formula	symmetry	theory	DOS at EF [per eV per atom]
VZnAl2	I-4m2	r2SCAN meta-GGA	0.33
Y2Co2Zn	#15	r2SCAN meta-GGA	0.48
Y3Ni8Ga	#160	r2SCAN meta-GGA	0.77
CeAc3N4	#31	r2SCAN meta-GGA	0.36
MnFe2Ge3	Cmmm	r2SCAN meta-GGA	0.43
Sc4BiP2	Cmcm	r2SCAN meta-GGA	0.60
YSc14Zr	#123	r2SCAN meta-GGA	1.02
Ba2PtS3	#71	r2SCAN+rVV10	0.36
super-Cmcm InSb	-	r2SCAN+rVV10	0.32
YAu2Si	Cmcm	r2SCAN meta-GGA	0.36
Y2BiS	#166	r2SCAN+rVV10	0.42
YTi6Sn4	R-3m	r2SCAN meta-GGA	0.63